Calculated properties

At the r2SCAN+rVV10 level, the reaction O-H* + HfCl4 → O-HfCl3* + HCl at a full inhibitor layer of CF3COOH (bound by CF3COOH + OH* → C2O2F3* + H2O; 3.4 per nm²) on amorphous SiO2 with 4.1 OH per nm² (1.45 nm² cell) (remark: not checked against measurements; one patch of a glass that a learned potential made; the slab has a lower form) shows an apparent activation energy relative to the separated reactants of 0.50 eV, a barrier height measured from the adsorbed state of 1.27 eV, a transition-state energy difference between the inhibited and uninhibited surfaces (inhibited − uninhibited, each at its best site) of 1.23 eV, an adsorbed-product state energy with respect to the isolated reactants of 0.47 eV and a reaction energy between isolated reactants and isolated products of 0.49 eV.
At the r2SCAN+rVV10 level, the reaction HfCl4 → HfCl3* + Cl* at a full inhibitor layer of butylamine (bound by BuNH2 → C4H10N* + ½ H2; 6.1 per nm²), less one molecule per cell, on bare tungsten(110) (supercell area of 1.48 nm²) (remark: not checked against measurements; from a constrained structure, not a true saddle; the inhibitors move aside, over an unknown barrier; the top may be a constrained point on the way into the layer) shows an apparent activation energy relative to the separated reactants of 1.58 eV and a transition-state energy difference between the inhibited and uninhibited surfaces (inhibited − uninhibited, each at its best site) of 4.60 eV.
At the rev-vdW-DF2//r2SCAN+rVV10 level, the reaction [C6H6N]* + Mo(C6H6)2 → [C6H6N]Mo(C6H6)* + C6H6 at a full inhibitor layer of aniline (bound by aniline + OH* → C6H6N* + H2O; 4.5 per nm²) on amorphous Al2O3 with 7.2 OH per nm² (1.11 nm² cell) (remark: not checked against measurements; a higher saddle may lie on the way; a structure isn't fully relaxed; from a constrained structure, not a true saddle; one patch of a glass that a learned potential made; the slab has a lower form) shows an apparent activation energy relative to the separated reactants of 5.09 eV.
According to rev-vdW-DF2//r2SCAN+rVV10, the reaction [C5H7O2]* + Ru(dmbd)(CO)3 → [C5H7O2]Ru(dmbd)(CO)2* + CO (Ru(dmbd)(CO)3 = tricarbonyl(2,3-dimethylbutadiene)ruthenium) at a full inhibitor layer of acetylacetone (enol) (bound by Hacac + NH2* → C5H7O2* + NH3; 3.4 per nm²), less one molecule per cell, on a-Si₃N₄ with 4.3 NH₂/nm² and 4.3 NH/nm² (supercell area of 1.16 nm²) (remark: not checked against measurements; an unconfirmed saddle; its edge-sharing tetrahedra may be unusually reactive; one patch of a glass that a learned potential made; the slab has a lower form) has an apparent activation energy relative to the separated reactants of 1.17 eV and a barrier height measured from the adsorbed state of 1.88 eV.